Computed values

| formula | symmetry | functional | formation energy [eV/atom] |
|---|---|---|---|
| LiPbLaHf3O9 | P3m1 | DFT-PBE | -2.99 |